At the r2SCAN level, TaVSi in Imma, orthorhombic shows a volumetric mass density of 10.10 g cm⁻³, a mean nearest-neighbour (NN) spacing of 2.600 Å, a cell parameter a of 4.886 Å, a b of 5.013 Å, a lattice parameter c of 6.983 Å and a Si-site bond length averaged over the 6 nearest neighbours of 2.483 Å.